DFT results

r2SCAN run on Ga1 La1 O1 S2 (space group No. 29), T = 300 K finished: v_median of heat carriers along the axis of smallest κ = 1.8 km s⁻¹, κ-weighted median phonon lifetime for transport along the least conductive direction = 49 ps